Calculated properties

MACE-MPA-0 (machine-learned potential) gives HgZnMn6CN [P4mm, #99] (1 + 1 superlattice) a VRH shear modulus G of 76.03 GPa, a Young's modulus (Voigt–Reuss–Hill average) of 191.8 GPa, a frequency of the highest optical mode at Γ in the computed cell of 594.1 cm^-1, a Poisson's ratio (Hill) of 0.261, a polycrystalline longitudinal sound velocity of 5.256 km/s and a shear sound speed (polycrystalline) of 2.988 km/s.
SevenNet-l3i5 (machine-learned potential) predicts that the Co-Ni compound Co<sub>3</sub>Ni [Imm2] has a VRH shear modulus G of 68.18 GPa, a Young's modulus (Voigt–Reuss–Hill average) of 178.2 GPa, a frequency of the highest optical mode at Γ in the computed cell of 297.1 cm^-1, a Poisson's ratio (Hill) of 0.307, a polycrystalline longitudinal sound velocity of 5.175 km/s and a shear sound speed (polycrystalline) of 2.733 km/s.
PET-MAD-S 1.6 (machine-learned potential) predicts that titanium tantalum nitride (TiTaN<sub>2</sub>) [P-6m2] has a VRH shear modulus G of 200.5 GPa, a Young's modulus (Voigt–Reuss–Hill average) of 482.6 GPa, a C<sub>11</sub> of 561.9 GPa, a C<sub>12</sub> of 166.3 GPa, a C<sub>13</sub> of 97.34 GPa and a C<sub>33</sub> of 595.0 GPa.
MACE-MPA-0 (machine-learned potential) predicts that ZrHfCN [P-6m2] (superlattice with 2/2 periodicity) has a VRH shear modulus G of 134.1 GPa, a Young's modulus (Voigt–Reuss–Hill average) of 338.4 GPa, a C<sub>11</sub> of 452.9 GPa, a C<sub>12</sub> of 158.6 GPa, a C<sub>13</sub> of 108.1 GPa and a C<sub>33</sub> of 474.7 GPa.
MACE-MPA-0 (machine-learned potential) gives potassium lanthanum bismuth antimonide (K<sub>2</sub>La<sub>2</sub>BiSb) [Pmm2] (superlattice with 2/2 periodicity) a VRH shear modulus G of 14.47 GPa and a Young's modulus (Voigt–Reuss–Hill average) of 37.51 GPa.
PET-OMAD-S (machine-learned potential) predicts that ordered Mo<sub>0.5</sub>W<sub>0.5</sub>O<sub>3</sub> [R-3m] (superlattice with 2/2 periodicity) has a VRH shear modulus G of 118.9 GPa, a Young's modulus (Voigt–Reuss–Hill average) of 303.1 GPa, a Poisson's ratio (Hill) of 0.275, a polycrystalline longitudinal sound velocity of 8.200 km/s, a shear sound speed (polycrystalline) of 4.571 km/s and a θ<sub>D</sub> from elastic constants of 633.2 K.
EAM (force field) predicts that the Fe-Pt-Ni compound FePtNi<sub>2</sub> [Pmm2] has a VRH shear modulus G of 55.07 GPa, a Young's modulus (Voigt–Reuss–Hill average) of 150.0 GPa, a frequency of the highest optical mode at Γ in the computed cell of 289.8 cm^-1, a Poisson's ratio (Hill) of 0.362, a polycrystalline longitudinal sound velocity of 4.409 km/s and a shear sound speed (polycrystalline) of 2.052 km/s.
SevenNet-l3i5 (machine-learned potential) predicts that HfZrN [P-421m] (2 + 2 superlattice) has a VRH shear modulus G of 56.49 GPa, a Young's modulus (Voigt–Reuss–Hill average) of 152.7 GPa and a Poisson's ratio (Hill) of 0.351.
PET-OMAD-S (machine-learned potential) gives WTiSeS [P3m1] a VRH shear modulus G of 101.8 GPa, a Young's modulus (Voigt–Reuss–Hill average) of 254.6 GPa, a C<sub>11</sub> of 255.5 GPa, a C<sub>12</sub> of 104.4 GPa, a C<sub>13</sub> of 129.5 GPa and a C<sub>33</sub> of 311.9 GPa.
LDA predicts that CuAu-ordered GaAs<sub>0.5</sub>P<sub>0.5</sub> (superlattice with 1/1 periodicity) has a VRH shear modulus G of 48.62 GPa, a Young's modulus (Voigt–Reuss–Hill average) of 122.2 GPa, a Poisson's ratio (Hill) of 0.257, an empirically estimated Vickers hardness of 7.341 GPa, a polycrystalline longitudinal sound velocity of 5.558 km/s and a shear sound speed (polycrystalline) of 3.178 km/s.
MACE-MPA-0 (machine-learned potential) predicts that ordered Ta<sub>0.5</sub>Nb<sub>0.5</sub>W<sub>2</sub> [Cmmm] (superlattice with 1/1 periodicity) has a VRH shear modulus G of 114.9 GPa, a Young's modulus (Voigt–Reuss–Hill average) of 307.8 GPa, a Poisson's ratio (Hill) of 0.340, a polycrystalline longitudinal sound velocity of 5.325 km/s, a shear sound speed (polycrystalline) of 2.624 km/s and a θ<sub>D</sub> from elastic constants of 342.9 K.
MACE-MPA-0 (machine-learned potential) gives the Fe-Cu-Ni compound Fe<sub>2</sub>CuNi [P4/mmm] a VRH shear modulus G of 71.27 GPa, a Young's modulus (Voigt–Reuss–Hill average) of 188.0 GPa, a C<sub>11</sub> of 298.7 GPa, a C<sub>12</sub> of 74.70 GPa, a C<sub>13</sub> of 138.2 GPa and a C<sub>33</sub> of 260.8 GPa.
PET-OMat-S (machine-learned potential) predicts that GaIn<sub>2</sub>AsPSb [Pm] (superlattice with 1/1 periodicity) has a VRH shear modulus G of 23.03 GPa and a Young's modulus (Voigt–Reuss–Hill average) of 59.43 GPa.
PET-OMAD-S (machine-learned potential) predicts that strontium lanthanum germanide (SrLaGe<sub>4</sub>) [P6/mmm] (superlattice with 1/1 periodicity) has a VRH shear modulus G of 12.25 GPa, a Young's modulus (Voigt–Reuss–Hill average) of 34.12 GPa, a C<sub>11</sub> of 74.62 GPa, a C<sub>12</sub> of 69.65 GPa, a C<sub>13</sub> of 28.98 GPa and a C<sub>33</sub> of 78.03 GPa.
PET-MAD-S 1.6 (machine-learned potential) predicts that ordered Si<sub>0.5</sub>Ge<sub>0.5</sub>C<sub>3</sub> [P-4m2] (superlattice with 1/1 periodicity) has a VRH shear modulus G of 251.4 GPa, a Young's modulus (Voigt–Reuss–Hill average) of 582.3 GPa, a C<sub>11</sub> of 601.9 GPa, a C<sub>12</sub> of 43.78 GPa, a C<sub>13</sub> of 152.9 GPa and a C<sub>33</sub> of 678.6 GPa.
PET-OMat-S (machine-learned potential) gives cobalt manganese titanium antimonide (Co<sub>4</sub>Mn<sub>2</sub>TiSb) [P4/mmm] (superlattice with 1/1 periodicity) a VRH shear modulus G of 83.21 GPa, a Young's modulus (Voigt–Reuss–Hill average) of 211.2 GPa, a Poisson's ratio (Hill) of 0.269, a polycrystalline longitudinal sound velocity of 5.660 km/s, a shear sound speed (polycrystalline) of 3.182 km/s and a θ<sub>D</sub> from elastic constants of 448.1 K.